bare (0001) face of ruthenium, reaction HfCp(NMe2)3 → Hf(C5H5)(NMe2)2* + NMe2* (HfCp(NMe2)3 = (cyclopentadienyl)tris(dimethylamido)hafnium) at a full inhibitor layer of 1,2,4-triazole (bound by triazole → C2H3N3*; 3.8 per nm²), less one molecule per cell,, 1.57 nm² supercell | r2SCAN+rVV10 (remark: not checked against measurements) | ΔEr for forming the adsorbed products from the non-interacting reactants: -1.22 eV
AlBr2I adsorbed on Al-terminated γ-TiAl(110) | r2SCAN+rVV10//rev-vdW-DF2 (remark: the same calculation in rev-vdW-DF2 missed its lab check; the slab's lower magnetic state isn't used) | adsorption energy, with more negative values meaning stronger binding: -2.30 eV | formation energy referenced to solid Al and gas-phase HBr, HI and H2: -5.33 eV
dissociation of adsorbed Al(CH3CH(CH2)CH3)3Br into adsorbed Al(CH3CH(CH2)CH3)3 and Br on Al-terminated Al3Ta(110) | r2SCAN+rVV10//rev-vdW-DF2 (remark: the same calculation in rev-vdW-DF2 missed its lab check) | activation energy from the adsorbed reactant: 0.46 eV
gaseous S2⁻, doublet, anion of: disulfur | ωB97X-D3(BJ) | zero-point vibrational energy (ZPVE): 0.039 eV | ω_harm: 632 1/cm
uncovered Pt(111) substrate, one impact of a neutral 14.3 eV Xe atom, 45° off normal, 0 K slab, initial line of flight 1.09 and 1.00 Å from two outermost-layer Pt atoms | r2SCAN molecular dynamics (remark: not checked against measurements; one trajectory, not a mean) | final count N_broken of broken slab bonds: 0.00
Si–N bond cleavage in Si(NH2)3-NHSiF3 (silicon nitride cluster model) via acid hydrolysis with aqueous H3O⁺, plus 3 explicit H2O, etchant conc. 1 M, proceeding associatively | ωB97M-V/SMD//B3LYP-D4 (remark: this method missed its lab check; probably overstates the barrier, as another protonated group would leave first; ωB97M-V's Si-N barriers are far below those from measured etch rates) | Gibbs free energy barrier at 25 °C (largest rise from the reactants or any preceding minimum): 109.8 kJ mol⁻¹ | log₁₀(k_TST/s⁻¹) per bond (25 °C, [etchant] = 1 M): -6.4
a-InGaZnO (In:Ga:Zn = 2:1:1), O atom (bonded to 3 In and 1 Zn; 3.95 Å from the defect) at interstitial H (charge -1; as H on metal; nearest metals Zn at 1.7 Å, Zn at 1.7 Å, In at 2.5 Å, Ga at 3.0 Å and Zn at 3.2 Å) | r2SCAN meta-GGA (remark: not checked against measurements; a learned potential made the glass; usually not the lowest form at this charge; without the cell's charged background, about 0.2 eV higher per unit of positive charge; with the core hole its sign may differ) | O 1s BE shift (initial state only) vs. mean O BE of the defect-free film: 0.29 eV | ΔEB(O 1s, initial state) with respect to the same site in the defect-free cell: 0.02 eV
La-substituted wurtzite GaN (33.3% cation-site substitution), fully relaxed Ga32La16N48 supercell, one special quasi-random structure | r2SCAN meta-GGA (remark: the same calculation in r2SCAN+rVV10 missed its lab check) | ion-clamped dielectric constant perpendicular to c: 6.83 | extraordinary component of the high-frequency dielectric tensor, E ∥ c: 6.81
Si3Ge (P-4m2) with As on 2.08% of the Ge sites (2.5×10²⁰ cm⁻³), ordered alloy, periodic array of neutral dopants, at the undoped r2SCAN lattice, site symmetry -42m | r2SCAN meta-GGA (remark: not checked against measurements) | average As nearest-neighbor distance: 2.431 Å | As off-centering distance: 0.00 Å | avg. NN bond length of the replaced host atom (undoped): 2.396 Å
amorphous In-Ga-Zn oxide (In:Ga:Zn = 2:1:2), Zn atom (bonded to 5 O at 1.95 to 2.46 Å), defect-free, quenched sample 4 | LAK on r2SCAN geometries (remark: such values missed their lab check; a learned potential made the glass) | ⁶⁷Zn C_Q: -21.6 MHz
polar orthorhombic (Pca21) Hf0.5Zr0.5O2 with Be on 3.12% of the cation sites and compensating vacancies on 1.56% of the O sites, (001) film at -2% biaxial strain, one quasi-random Zr16Hf15BeO63 cell, single domain, axis 1 the long one and 3 along the polarization as counted from fluorite | r2SCAN meta-GGA (remark: not checked against measurements; functionals disagree widely) | effective d33 of a film clamped by its substrate, along the film normal: -1.78 pm/V
the gas-phase dissociative ionization e⁻ + GeHMe3 → GeMe3⁺ + H + 2 e⁻ | r2SCAN-D4//ωB97X-D3(BJ) (remark: not checked against measurements) | thermochemical threshold Eth(0 K): 9.87 eV
amorphous In-Zn-O with In:Zn = 1:5, O atom (bonded to 5 Zn; to 1 In and 3 Zn without the defect; 3.52 Å from the defect) at interstitial H (charge +1; as a hydroxyl; nearest metals Zn at 2.4 Å, Zn at 2.4 Å, Zn at 2.4 Å, Zn at 2.5 Å and Zn at 2.5 Å) | r2SCAN meta-GGA (remark: not checked against measurements; a learned potential made the glass; without the cell's charged background, about 0.2 eV higher per unit of positive charge; with the core hole its sign may differ) | O 1s BE shift (initial state only) vs. mean O BE of the defect-free film: 0.49 eV | ΔEB(O 1s, initial state) with respect to the same site in the defect-free cell: 0.72 eV
bare W(110), reaction SiMe2Cl2 → SiC2H6* + Cl* + Cl* (SiMe2Cl2 = dichlorodimethylsilane), 1.13 nm² cell, gas at 10 Pa | transition-state theory on r2SCAN+rVV10 (remark: this method missed its lab check on sticking probabilities; with estimated vibrations) | log10 of the frequency factor for reaction of the adsorbed molecule in s⁻¹ at 250 °C: 12.1 | log10[k(250 °C)/s⁻¹] for the adsorbed precursor state reacting: 8.4
gas-phase EI fragmentation pathway TiCl(OH)3 + e⁻ → Ti(OH)3 + Cl⁺ + 2e⁻ | B2GP-PLYP-D3(BJ)//ωB97X-D3(BJ) (remark: not checked against measurements) | thermochemical threshold Eth(0 K): 17.14 eV
O vacancy in an orthorhombic-phase Hf0.5Zr0.5O2 stack with TiN(111) top and bottom electrodes and an additional 5.6 O atoms/nm², (2 Hf, 1 Zr)-coordinated site in the orthorhombic Hf0.5Zr0.5O2 film, 7.1 Å off the outer plane of electrode atoms at interface no. 1, 6.3×10¹³ defects per cm² | r2SCAN meta-GGA (remark: one site in one model; another charge is nearly as low) | number of electrons donated to the metal gate by the defect, Bader partitioning: -0.01 | shortest interatomic distance across the vacancy (Hf–Zr): 3.21 Å
amorphous HfO2 bearing 6.7 OH groups per square nanometer, F atom (bonded to B; accepting an H bond from O; one of 2 alike) of intact adsorbed BF3, coverage 0.84 × 10¹⁴ cm⁻² | r2SCAN+rVV10 (remark: one small patch, and a learned potential made the glass; a bond of the surface opens) | interatomic distance between bonded F and B atoms: 1.38 Å | length of the hydrogen bond accepted from oxygen, measured between H and the acceptor: 2.13 Å | vertical position with respect to the top non-H surface atom prior to adsorption: 0.4 Å
the aqueous cleavage of the Ti-N bond of Ti(OH)3-NHTi(OH)3 (a cluster model of the oxidised surface of a nitride of Ti) by HF, 3 further explicit waters, etchant at 1 mol/L, a path on which the metal first binds the new group | ωB97M-V/C-PCM//B3LYP-D4 (remark: this method missed its lab check; the change with temperature is unreliable; the metal has fewer neighbors than in many solids, so may react far more easily than its film; the metal may hold too few waters; ωB97M-V's barriers on metals are below measured ones; forms with a further bridge, which can be much lower, were left out) | log₁₀(k_TST/s⁻¹) per bond (80 °C, [etchant] = 1 M): 11.1
an isolated pair of neutral Hf and Bi atoms, lowest electronic state found, relative to the separate atoms | scalar-relativistic CCSD(T) (remark: not checked against measurements) | energy relative to the separated atoms at R = 1.1 Å: 225.2 eV
amorphous Al2O3 with 7.2 F per nm², reaction Al(NMe2)* + F* + HNMe2(g) → Al(NMe2)2* + HF(g) at a top Al atom (originally bonded to 2 O and 2 F), 1.11 nm² cell | rev-vdW-DF2//r2SCAN+rVV10 (remark: not checked against measurements; a state may be metastable; one patch of a glass that a learned potential made; the surface is metastable, as it has a lower form) | ΔE_rxn for the ligand-uptake step: 1.06 eV
Ga2O3 (space group #12), isostructural with β-Ga2O3, a > c > b, 104° between a and c, shear plane (100), shear direction [010], remaining stresses relaxed | r2SCAN meta-GGA | frequency of the softest non-translational phonon mode in a small supercell under 12.2% shear strain (negative values denote imaginary modes): 3.02 THz | frequency of the softest non-translational phonon mode in a small supercell under 14% shear strain (negative values denote imaginary modes): 2.91 THz
(2×1) Si(100) with H on every dimer atom, one each, etch step F2(g) → F (on a further Si) + F (on the site's own Si and its neighbour Si), with the surface's Si-Si parted (the first reaction of F2 near the Si-H end group's bond of (*Si)2(*SiH)SiH), 1.18 nm² surface cell | r2SCAN+rVV10 (remark: this method missed its lab check on barriers; another bond may react more easily; no saddle was found) | ΔE‡ relative to the initial state: 0.00 eV
SiCl4 adsorbed on Si0.5Ge0.5(100)-(2×1), with one H on each dimer atom, coverage 0.82 per nm², intact | rev-vdW-DF2//r2SCAN+rVV10 (remark: not checked against measurements; one random arrangement of the alloy) | Ead (negative values indicate attraction to the surface): -0.30 eV
α-As2Te3 (space group #12), substitutional Ga on the As site (Ga_As), 4i Wyckoff site, 6 Te neighbours, mean distance 2.88 Å | r2SCAN+rVV10 | Bader charge of the Ga atom in charge state 0: 0.67 e